orthorhombic Au1 K1 S5 [#72], [010]–[001] shear strain: +1.2%; HSE06@PBE; calculated band gap: 2.6 eV
cubic Ba1 Hf1 O6 Sn1 Sr1 [#216], +1.5% axial strain in the [110] direction; GW (G0W0@PBE); calculated band gap: 5.6 eV
trigonal Ba2 F6 Sr1 [#164], [0001]–[11-20] shear strain: +2.25%; optB88-vdW (remark: doubtful: it includes the strain energy of another functional's geometry); strain-induced change in total energy: 0.853 meV per atom
orthorhombic Al1 B1 N1 P1 [#26]; MACE-MPA-0 (machine-learned potential); bulk elastic modulus: 110 GPa